Compound & Space group & Functional & Result \\
\hline
C3H10ClN3S & P-1, triclinic & r²SCAN+rVV10 & calculated minimum direct band gap 5.08 eV \\
KNdTe4 & P4/nbm, tetragonal & r²SCAN+rVV10 shifted to the HSE06 gap & static index of refraction (electronic only) 3.01; high-frequency relative permittivity 9.07; refractive index at a wavelength of 589 nm 4.12; long-wavelength refractive-index anisotropy 0.838; optical birefringence at 589 nm 2.003; E_onset (direct absorption, α = 1/μm) 1.87 eV \\
ErSCl & Pmmn, orthorhombic & r²SCAN+rVV10 & electron effective mass along [100] 0.46 m₀; electron effective mass along the c axis 0.82 m₀; m_e*[010] 1.6 m₀ \\
LiTlTcCl6 & P-31c & hybrid DFT (HSE06) & calculated energy band gap 2.61 eV \\